Simulation summary

| Crystal | Space group | Case | Functional | Remark | Result |
|---|---|---|---|---|---|
| In3AlZn2Zr6 | I4mm | in the Ti6Zn2AlIn3 lattice | r2SCAN | - | density of electronic states g(E) within roughly 0.4 eV on either side of the Fermi level 0.563 states/eV per atom |
| In2Ge2Te7 | Fd-3m | - | WC | - | density of electronic states g(E) within roughly 0.4 eV on either side of the Fermi level 0.852 states/eV per atom |
| Sn2Cd2La3 | Immm | - | AM05 | - | density of electronic states g(E) within roughly 0.4 eV on either side of the Fermi level 0.914 states/eV per atom |
| Bi3Ni4In4Sb | P-43m | - | PBEsol | - | density of electronic states g(E) within roughly 0.4 eV on either side of the Fermi level 0.455 states/eV per atom; G_VRH 27.37 GPa; VRH-averaged elastic modulus E 74.23 GPa; highest phonon frequency at q = 0 for the cell used in the calculation 170.4 cm⁻¹; alloy formation enthalpy from the F-43m parent compounds InNiSb and InNiBi -0.506 meV atom⁻¹; polycrystalline Poisson's ratio ν (Hill average) 0.356 |
| Zn2Au2CaBa | C2/m | - | r2SCAN | - | density of electronic states g(E) within roughly 0.4 eV on either side of the Fermi level 0.567 states/eV per atom |
| MoSn2SiO6 | R3 | - | r2SCAN | - | density of electronic states g(E) within roughly 0.4 eV on either side of the Fermi level 0.284 states/eV per atom; electron spin polarization in an energy window around E_F 100 %; largest local spin magnetic moment μ_spin 1.714 Bohr magnetons |
| GaCdZr4 | I422 | - | r2SCAN | - | density of electronic states g(E) within roughly 0.4 eV on either side of the Fermi level 1.080 states/eV per atom; highest phonon frequency at q = 0 for the cell used in the calculation 251.1 cm⁻¹ |
| SnAg2Pd3 | P2/m | - | OFR2 | - | density of electronic states g(E) within roughly 0.4 eV on either side of the Fermi level 0.298 states/eV per atom |
| VHfO4 | I4_1md | - | r2SCAN | - | density of electronic states g(E) within roughly 0.4 eV on either side of the Fermi level 0.244 states/eV per atom; electron spin polarization in an energy window around E_F 99.95 %; largest local spin magnetic moment μ_spin 0.900 Bohr magnetons |
| FeGaLa6O2 | Fm-3m | - | PBEsol | not the ground state | density of electronic states g(E) within roughly 0.4 eV on either side of the Fermi level 1.052 states/eV per atom; electron spin polarization in an energy window around E_F -20.40 %; G_VRH 31.96 GPa; VRH-averaged elastic modulus E 83.61 GPa; highest phonon frequency at q = 0 for the cell used in the calculation 385.8 cm⁻¹; largest local spin magnetic moment μ_spin 3.155 Bohr magnetons |
| In3AlMn4 | I4/mmm | - | r2SCAN | - | density of electronic states g(E) within roughly 0.4 eV on either side of the Fermi level 0.585 states/eV per atom; electron spin polarization in an energy window around E_F -47.20 %; highest phonon frequency at q = 0 for the cell used in the calculation 253.3 cm⁻¹; largest local spin magnetic moment μ_spin 3.809 Bohr magnetons; alloy formation enthalpy from the P4/mmm parent compounds MnAl and MnIn 51.63 meV atom⁻¹ |
| InHf8 | I4/mmm | - | r2SCAN | - | density of electronic states g(E) within roughly 0.4 eV on either side of the Fermi level 0.941 states/eV per atom; highest phonon frequency at q = 0 for the cell used in the calculation 143.7 cm⁻¹ |